Computed values

HSE06 + SOC predicts that free holes in Sr₂(CN₂)Cl₂ [C2/m] has a Seebeck coefficient at 900 K (doping 1e+18 per cm³) of 853 μV/K, a Seebeck coefficient at 900 K (doping 1e+19 per cm³) of 655 μV/K, a Seebeck coefficient at 900 K (doping 1e+20 per cm³) of 456 μV/K and a Seebeck coefficient at 900 K (doping 1e+21 per cm³) of 258 μV/K.
r2SCAN + SOC gives holes in In2SnO5 [Cmcm] a Seebeck coefficient at 900 K (doping 1e+18 per cm³) of 836 μV/K, a Seebeck coefficient at 900 K (doping 1e+19 per cm³) of 637 μV/K, a Seebeck coefficient at 900 K (doping 1e+20 per cm³) of 439 μV/K and a Seebeck coefficient at 900 K (doping 1e+21 per cm³) of 242 μV/K.
r2SCAN + SOC gives electrons in SrSn2O3 [Pcca] a Seebeck coefficient at 900 K (doping 1e+18 per cm³) of -698 μV/K, a Seebeck coefficient at 900 K (doping 1e+19 per cm³) of -499 μV/K, a Seebeck coefficient at 900 K (doping 1e+20 per cm³) of -302 μV/K and a Seebeck coefficient at 900 K (doping 1e+21 per cm³) of -114 μV/K.
r2SCAN + SOC gives free holes in BaMg₂Bi₂ [P3̄m1] (remark: The undoped crystal's own electrons and holes change the coefficient by 10 μV/K or more up to 10¹⁸ per cm³ at 600 K and up to 10¹⁹ at 900 K, and the second set's often at heavier doping and lower temperature too. Those values hang on the gap, and on giving electrons and holes the same relaxation time. r2SCAN usually makes a gap too narrow. HSE06 gives these bands a gap of 0.50 eV) a Seebeck coefficient at 900 K (doping 1e+18 per cm³) of 32 μV/K, a Seebeck coefficient at 900 K (doping 1e+19 per cm³) of 266 μV/K and a Seebeck coefficient at 900 K (doping 1e+20 per cm³) of 170 μV/K.
HSE06 + SOC predicts that conduction electrons in Hf₃SiO₈ [P4̄3m] has a Seebeck coefficient at 900 K (doping 1e+18 per cm³) of -790 μV/K, a Seebeck coefficient at 900 K (doping 1e+19 per cm³) of -592 μV/K, a Seebeck coefficient at 900 K (doping 1e+20 per cm³) of -394 μV/K and a Seebeck coefficient at 900 K (doping 1e+21 per cm³) of -202 μV/K.
r2SCAN + SOC gives electrons in AgHg2BS4 [Pmn21] a Seebeck coefficient at 900 K (doping 1e+18 per cm³) of -399 μV/K, a Seebeck coefficient at 900 K (doping 1e+19 per cm³) of -215 μV/K and a Seebeck coefficient at 900 K (doping 1e+20 per cm³) of -80 μV/K.
r2SCAN + SOC gives conduction electrons in ordered Mg₀.₂₅Cd₀.₇₅Te [P4̄3m] a Seebeck coefficient at 900 K (doping 1e+18 per cm³) of -380 μV/K, a Seebeck coefficient at 900 K (doping 1e+19 per cm³) of -195 μV/K and a Seebeck coefficient at 900 K (doping 1e+20 per cm³) of -76 μV/K.
HSE06 predicts that holes in Er3AlC [Pm-3m] has a Seebeck coefficient at 900 K (doping 1e+18 per cm³) of -25 μV/K, a Seebeck coefficient at 900 K (doping 1e+19 per cm³) of -24 μV/K, a Seebeck coefficient at 900 K (doping 1e+20 per cm³) of -11 μV/K and a Seebeck coefficient at 900 K (doping 1e+21 per cm³) of 79 μV/K.
HSE06 + SOC predicts that holes in MgGa4O7 [C2/c] has a Seebeck coefficient at 900 K (doping 1e+18 per cm³) of 817 μV/K, a Seebeck coefficient at 900 K (doping 1e+19 per cm³) of 619 μV/K, a Seebeck coefficient at 900 K (doping 1e+20 per cm³) of 421 μV/K and a Seebeck coefficient at 900 K (doping 1e+21 per cm³) of 230 μV/K.
r2SCAN + SOC gives free holes in PdSe₂O₅ [C2/c] (remark: The undoped crystal's own electrons and holes change the coefficient by 10 μV/K or more up to 10¹⁸ per cm³ at 900 K, and the second set's often at heavier doping and lower temperature too. Those values hang on the gap, and on giving electrons and holes the same relaxation time. r2SCAN usually makes a gap too narrow. HSE06 gives these bands a gap of 2.84 eV) a Seebeck coefficient at 900 K (doping 1e+18 per cm³) of 489 μV/K, a Seebeck coefficient at 900 K (doping 1e+19 per cm³) of 576 μV/K, a Seebeck coefficient at 900 K (doping 1e+20 per cm³) of 382 μV/K and a Seebeck coefficient at 900 K (doping 1e+21 per cm³) of 179 μV/K.
r2SCAN + SOC gives conduction electrons in BaMg(CO₃)₂ [R3̄m] a Seebeck coefficient at 900 K (doping 1e+18 per cm³) of -672 μV/K, a Seebeck coefficient at 900 K (doping 1e+19 per cm³) of -474 μV/K, a Seebeck coefficient at 900 K (doping 1e+20 per cm³) of -282 μV/K and a Seebeck coefficient at 900 K (doping 1e+21 per cm³) of -119 μV/K.
HSE06 + SOC gives free holes in ZnSnF₄ [P1̄] a Seebeck coefficient at 900 K (doping 1e+18 per cm³) of 724 μV/K, a Seebeck coefficient at 900 K (doping 1e+19 per cm³) of 525 μV/K, a Seebeck coefficient at 900 K (doping 1e+20 per cm³) of 327 μV/K and a Seebeck coefficient at 900 K (doping 1e+21 per cm³) of 134 μV/K.